Computed values

- ZrAu2In (space group Pmmm): vdW-DF3-opt1 DOS near E_F (about ±0.2 eV) 0.637 states/eV per atom
- YZrPSe (space group R3m): rev-vdW-DF2 DOS near E_F (about ±0.2 eV) 0.307 states/eV per atom, average Fermi velocity 3.265 10⁵ m/s